Computed values

rev-vdW-DF2 run on RuCpEt(CO)2 adsorbed on bare β-Mo2N(001), molecular adsorption, coverage 0.69 nm⁻² (remark: the same calculation in r2SCAN+rVV10 missed its lab check; partly dissociated, with a bond stretched by over 18%; the surface is metastable, as it has a lower form) finished: E_ads (negative for stable adsorption) = -3.10 eV
detailed balance with unit sticking on optB88-vdW//rev-vdW-DF2 run on RhCl3 adsorbed on Rh(111) (remark: the same calculation in rev-vdW-DF2 missed its lab check on binding energies; some starts fell apart, so it may be short-lived) finished: desorption rate constant at 200 °C, log10(k/s⁻¹) = -33.6, desorption rate constant at 300 °C, log10(k/s⁻¹) = -24.7, desorption rate constant at 400 °C, log10(k/s⁻¹) = -18.5
detailed balance with unit sticking on rev-vdW-DF2 run on CH3C(CH2)CH3 adsorbed on N/Ti-terminated TiN(100) (remark: this method missed its lab check on binding energies) finished: desorption rate constant at 200 °C, log10(k/s⁻¹) = 10.1, desorption rate constant at 300 °C, log10(k/s⁻¹) = 11.1, desorption rate constant at 400 °C, log10(k/s⁻¹) = 11.8
DFT (r2SCAN) run on a-In-Zn-O (cation ratio In:Zn = 1:1), Zn atom (bonded to 4 O; 3.76 Å from the defect) at an O vacancy holding one H (charge -1; as H on metal; the missing O was bonded to 3 In and 1 Zn; nearest metals In at 1.7 Å, In at 2.3 Å, In at 2.5 Å, In at 2.5 Å and Zn at 3.5 Å) (remark: not checked against measurements; a learned potential made the glass; it may ionize in a larger cell; metals trap two of the electrons, and in HSE06 such forms are almost never as stable as charge +1; without the cell's charged background, about 0.2 eV higher per unit of positive charge; with the core hole its sign may differ) finished: Zn 1s XPS binding energy shift (initial-state approximation) referenced to the mean of all Zn sites in the defect-free film = 0.73 eV, Zn 1s BE shift (initial state only, same atom, defective minus pristine) = -0.01 eV